compound	symmetry	case	method	remark	result
ZnPtAs	F-43m	-	SCAN	-	formation energy per atom -0.5 eV atom⁻¹
In2Ga2AlAs5	I-4m2	-	PET-OMAD-S (machine-learned potential)	without LO-TO splitting	highest Γ-point phonon frequency 355 1/cm
CaF2-type cobalt disilicide	-	-	PET-OMat-S (machine-learned potential)	-	frequency of the lowest Γ-point optical mode (negative values denote imaginary frequencies) 319.7 1/cm
L12 Ni3Ge	-	-4.5% biaxial strain in the (111) plane	CHGNet 0.3.0 (machine-learned potential)	without LO-TO splitting	highest Γ-point phonon frequency 288 1/cm
Ca2IrGaN	#123	-	PET-OMat-S (machine-learned potential)	-	volume per atom 20 A^3/atom
CaNiAu	#74	-	AM05	-	DOS near EF (about ±0.2 eV) 0.476 states/eV per atom
Ta3V3CN2	#156	-	r2SCAN	-	electrical resistivity at 300 K 29 micro-ohm cm
LaYCu2O2Te2	P4mm	-	DD-PBE0	-	theoretical direct band gap 2.280 eV
iodine monofluoride	#63	-	rVV10	doubtful: it relaxed to a cell whose proportions differ from the given one's by over 8%	theoretical band gap Eg 0.0 eV
β-MoB	Cmcm	-	PET-OMat-S (machine-learned potential)	without LO-TO splitting	highest Γ-point phonon frequency 649 1/cm
MgHg2Se3	#36	-	r2SCAN	-	theoretical band gap Eg 0.7 eV
Rh2Co3Ni	C2/m	-1% uniaxial strain along [001]	HSE06	-	theoretical band gap Eg 0.0 eV
CoNiCd2	#123	-	r2SCAN+SOC	-	DOS near EF (about ±0.2 eV) 0.746 states/eV per atom
Ti3W5	#119	-	PBEsol	-	volume per atom 16 A^3/atom
GdScCu2O2Te2	#99	-	AM05+U	-	maximum site-projected spin moment 6.869 Bohr magnetons
MgFeNi2C	#123	-1.5% uniaxial strain along [100]	PBEsol	-	magnetic moment 0.0 μ_B/atom
ScInN2	C2/m	-	r2SCAN	-	formation energy per atom -1.0 eV atom⁻¹
CrCl3	R-3c	-	PBEsol+DMFT	-	maximum long-time d-shell magnetic moment in the paramagnetic phase 3.046 Bohr magnetons; max. instantaneous d moment 3.208 Bohr magnetons
YTeH	P-6m2	-3.6% uniaxial strain along [0001], other dimensions held	DD-RSH-CAM	-	theoretical band gap Eg 1.8 eV
LaZrCo2Si2	#164	-3% biaxial strain in the (0001) plane	SevenNet-l3i5 (machine-learned potential)	-	frequency of the lowest Γ-point optical mode (negative values denote imaginary frequencies) 89.18 1/cm
VRuPt2	#123	on the lattice of VFePt2	optB88-vdW	-	DOS near EF (about ±0.2 eV) 1.062 states/eV per atom; mean Fermi speed 2.941 10⁵ m/s
BeCdO2	I-42d	at 1.5 GPa	r2SCAN	-	volume per atom 10 A^3/atom
ordered In0.2Al0.8P0.8As0.2	#160	+2% uniaxial strain along [1-100]	PBEsol	-	volume per atom 22 A^3/atom
MoIrGe	#74	-	MACE-MPA-0 (machine-learned potential)	-	volume per atom 15 A^3/atom